Compound, Symmetry, System, Theory, Remark, Result
monoclinic RbH4VO2F4, "C2/c, #15", "neutral vacancy on the H sublattice (site 2 of 2), 24-atom supercell", r2SCAN-L, -, net μ_spin per cell 3 μB; largest on-site spin moment 1.809 μB
tetragonal Au3La2, "I4/mmm, #139", -, r2SCAN+SOC, -, DOS near EF (about ±0.4 eV) 0.582 states/eV per atom
monoclinic Ti6O, "C2/m, #12", "C-on-O substitution, substitution level 1/4", OFR2, -, DOS near EF (about ±0.4 eV) 0.866 states/eV per atom
RuCo4Rh4, Cm, -, r2SCAN meta-GGA, -, magnetization M 1.09 Bohr magnetons per atom
orthorhombic V7ScTa4, "C222_1, #20", middle dopant pair, SCAN+rVV10, doubtful: it includes the strain energy of another functional's geometry, pair interaction energy E_int (negative values indicate attraction) -0.423 eV
trigonal Pt3HfSe5Te3, "P3m1, #156", "As-on-Te substitution (site 2 of 3), substitution level 1/9", HSE06+D3(BJ), -, DOS near EF (about ±0.4 eV) 0.136 states/eV per atom
orthorhombic PtWNb14, "Cmmm, #65", "neutral vacancy on the Nb sublattice (site 2 of 6), pure-element reservoirs, 32-atom supercell", N12, doubtful: it includes the strain energy of another functional's geometry, energy of formation 3.19 eV
tetragonal AgZrHf (100) surface, "I4mm, #107", 4.8 Å thick, HSE06 hybrid DFT, -, computed E_gap 0.00 eV